{"compound": "Sr4CaZn", "space_group": "No. 123", "system": "(001) biaxial strain, ε∥ = -3.6%, ε⊥ = 0", "method": "r²SCAN+SOC", "density of states within about 0.2 eV of the Fermi energy [states/eV per atom]": 1.107, "strain energy per atom [meV/atom]": 13.89, "mean in-plane stress σ∥ (positive = tensile) [GPa]": -1.525}
{"compound": "Ni2AgIn4", "space_group": "No. 166", "method": "HISS", "density of states within about 0.2 eV of the Fermi energy [states/eV per atom]": 0.333}
{"compound": "hcp indium metal", "method": "M06-SX", "density of states within about 0.2 eV of the Fermi energy [states/eV per atom]": 0.359, "average Fermi velocity [10⁵ m/s]": 16.80}
{"compound": "Sc3N", "space_group": "R-3c", "method": "HSE06", "density of states within about 0.2 eV of the Fermi energy [states/eV per atom]": 0.572}
{"compound": "Ba2SrAu", "space_group": "No. 59", "method": "GGA-PBEsol", "density of states within about 0.2 eV of the Fermi energy [states/eV per atom]": 1.060}
{"compound": "Ti3SiC", "space_group": "No. 221", "method": "HSE06", "density of states within about 0.2 eV of the Fermi energy [states/eV per atom]": 0.589}
{"compound": "PbSnCdSe3", "space_group": "I4mm", "method": "HSEsol", "density of states within about 0.2 eV of the Fermi energy [states/eV per atom]": 0.042}
{"compound": "BaYCu2Ga2", "space_group": "No. 164", "system": "under uniaxial strain of +2.4% in the [1-100] direction", "method": "r²SCAN", "density of states within about 0.2 eV of the Fermi energy [states/eV per atom]": 0.608, "strain energy per atom [meV/atom]": 2.799, "tension-positive uniaxial stress [GPa]": 1.634}